Q: What does r2SCAN give for in-plane diffusion of Ti in the Σ3 (112)/[1-10] symmetric tilt GB of BCC W (remark: this method missed its lab check)?
A: The vacancy-mediated migration barrier of substitutional Ti on W sites along [1-10], as an Ti–vacancy pair is 1.85 eV and the vacancy-mediated migration barrier of substitutional Ti on W sites along [11-1], as an Ti–vacancy pair is 1.79 eV.